DFT results

When the etch step *AsH2 + *AsH → *As + AsH3(g) (AsH3 forming from AsH2 and a neighbouring AsH; once the site has reacted with 3 HBr) on bare GaAs(110) (1.35 nm² cell) is calculated with r2SCAN+rVV10 (remark: the product's form varies between like surfaces), the Δμ_⊥ per cell (outward positive, post-step minus pre-step surface, any gas product gone) is -0.11 e Å. When C on Si's site near the interface of nitrided SiO2 on the polar faces of 4H-SiC (0.7 Å into the 4H-SiC from interface 1, the Si face, (0001), of 4H-SiC against nitrided SiO2, at a site bonded to 3 C + 1 N) is calculated with HISS (remark: one site in one model; a metastable level in HSE06; the same calculation in HSE06 missed its lab check), the ε(0/-1) − E_VBM, 4H-SiC is 3.52 eV and the ε(-1/-2) − E_VBM, 4H-SiC is 3.63 eV.